Formula & Symmetry & Functional & Result \\
\hline
CaCu2MnTc4O12 & Immm, #71 & r²SCAN+U & magnetisation μ₀M with spins free to rotate 0.14 T; resultant moment per magnetic site with spin orientations relaxed 0.36 Bohr magnetons \\
Mn3Ru3Sn2 & P-6m2, #187 & r²SCAN & magnetisation μ₀M with spins free to rotate 0.19 T; stabilisation of the most favourable collinear or non-collinear magnetic structure with respect to FM 84 meV per magnetic atom \\
MnScMoO4 & Imma & r²SCAN+U & magnetisation μ₀M with spins free to rotate 0.00 T; resultant moment per magnetic site with spin orientations relaxed 0.00 Bohr magnetons \\
Ag3Fe3Sc2O3F12 & R32, #155 & r²SCAN & magnetisation μ₀M with spins free to rotate 0.00 T; resultant moment per magnetic site with spin orientations relaxed 0.00 Bohr magnetons \\
Fe3Sb2O7Br & R3m, #160 & r²SCAN+U+rVV10 & magnetisation μ₀M with spins free to rotate 0.00 T; resultant moment per magnetic site with spin orientations relaxed 0.00 Bohr magnetons \\
NaFe3Zr2O9 & P-3c1, #165 & r²SCAN & magnetisation μ₀M with spins free to rotate 0.00 T; resultant moment per magnetic site with spin orientations relaxed 0.00 Bohr magnetons \\
CuFeIn2O5 & P-6m2, #187 & r²SCAN+U & magnetisation μ₀M with spins free to rotate 0.00 T; resultant moment per magnetic site with spin orientations relaxed 0.00 Bohr magnetons \\